Task: estimate the PBE result for CSi<sub>7</sub> (space group R3).
Answer: lowest q = 0 optical phonon frequency ν<sub>opt</sub> (minus sign if imaginary) 151.3 cm-1